First-principles data

formula	method	ΔE_seg (bulk reference) [eV]	n-SBH change [eV]
phosphorus impurity occupying silicon site 2 in plane 4, surrounded by 4 Si, at an amorphous Co0.50Si0.50 contact on silicon (sample 1)	HSE06+SOC	-0.76	-0.660
Al-doped a-Ti0.33(Si,Ge)0.67/Si0.5Ge0.5 interface (sample 2, dopant on Si site 2 in layer 1, coordination 1 Ti + 2 Ge + 2 Si)	r2SCAN (our DFT code, on VASP's structure)	-0.33	0.180